With MEAM (force field), we obtain for TiV5 (#65) a mean atomic volume of 14.4 Å³ per atom.

Calculations on AlLa2Mg (#225) with r²SCAN+SOC yield a mean atomic volume of 29.2 Å³ per atom.